PSeY [Cm], sulfur replacing phosphorus (SP) (site 1 of 2), 1 in 10 / r2SCAN / theoretical widest gap in the density of states around E_F: 0.311 eV / theoretical energy separation between the highest filled and lowest empty states: 0.000 eV
ordered HfGe0.5Si0.5O4 [Cmmm], neutral oxygen vacancy (VO) (next to 1 Ge, 1 Hf and 1 Si), 24-atom cell / HSE06 / theoretical widest gap in the density of states around E_F: 2.901 eV / theoretical energy separation between the highest filled and lowest empty states: 2.901 eV
HgKNaTe2 [I-4m2] / HSE06 / theoretical widest gap in the density of states around E_F: 0.896 eV / theoretical energy separation between the highest filled and lowest empty states: 0.896 eV
Ti5Pt5Ge3Si2 [R3m], Hf substituting for Ti (site 5 of 5), 6.67% Hf / r2SCANh+SOC / theoretical widest gap in the density of states around E_F: 1.543 eV / theoretical energy separation between the highest filled and lowest empty states: 1.543 eV
ordered Mg0.5Cd0.5S0.75Te0.25 [R3m], neutral tellurium vacancy (VTe), 32-atom cell / DD-r2SCANH / theoretical widest gap in the density of states around E_F: 1.601 eV / theoretical energy separation between the highest filled and lowest empty states: 1.601 eV
SnSi7Ge8 [C2], As substituting for Ge (site 2 of 4), 1 in 24 / GFN1-xTB (tight binding) / theoretical widest gap in the density of states around E_F: 0.295 eV / theoretical energy separation between the highest filled and lowest empty states: 0.000 eV
CuS3ScSn [P2_1/m], lead replacing copper (PbCu), 1 in 6 / HSE06 / theoretical widest gap in the density of states around E_F: 0.416 eV / theoretical energy separation between the highest filled and lowest empty states: 0.000 eV
C2CdFeO6 [R-3] / PBEsol0 (remark: doubtful) / theoretical widest gap in the density of states around E_F: 3.879 eV
Ba2LaFeO6 [Fm-3m], Zr substituting for La, 1 in 4 / HSE06 / theoretical widest gap in the density of states around E_F: 0.509 eV / theoretical energy separation between the highest filled and lowest empty states: 0.000 eV / M_tot per cell: 13 μB / max. atomic spin moment m_s: 3.225 μB
silicon carbide [P3m1] / DSH / theoretical widest gap in the density of states around E_F: 2.881 eV / theoretical energy separation between the highest filled and lowest empty states: 2.881 eV [measured: SiC (hexagonal, P63mc): band gap 3.0 eV (293 K)]
GaAl3P3As [Pm], neutral As vacancy, 32-atom cell / HSE06 (remark: doubtful) / theoretical widest gap in the density of states around E_F: 1.295 eV / M_tot per cell: 0.001 μB / max. atomic spin moment m_s: 0.001 μB
ordered Hf0.5Ti0.5PtSe4 [C2] / mTASK / theoretical widest gap in the density of states around E_F: 1.088 eV / theoretical energy separation between the highest filled and lowest empty states: 1.088 eV